Computed values

* PdAu [R-3m], (11-20) surface, 10.1 Å film: PBE surface energy γ 1.25 J/m2
* tetragonal ordered Si$_{0.25}$Ge$_{0.75}$ [No. 115]: MACE-MPA-0 (machine-learned potential) volume 22.4 Å^3/atom
* trigonal ordered Sn$_{0.5}$Si$_{0.5}$C [No. 156], neutral vacant C site (next to 4 Si), 32 atoms per supercell, pure elements as reference: PBEsol E$_{f}$ 2.82 eV
* tetragonal ordered Mg$_{0.5}$Cd$_{0.5}$Se(110) [No. 122], 17.0 Å thick film: PBE ionisation energy 6.04 eV
* TiTaSi4 [F222], neutral Ti vacancy, 36-atom cell: PBEsol N(E) within ~0.4 eV of E$_{F}$ 0.303 states/eV per atom
* CsCl-type LiAg [Pm-3m], (110) surface, 4.4 Å film: PW91 (remark: doubtful: it includes the strain energy of another functional's geometry) surface energy γ 0.64 J/m2
* Hg4ZnSe5 [R3m]: PBE softest optical mode frequency at q = 0 (negative if unstable) 18.02 cm⁻¹
* rhombohedral BiSbSeTe$_{2}$ [No. 160], 2D sheet, 3 monolayers: LDA (remark: doubtful) conduction band minimum below the vacuum level 4.83 eV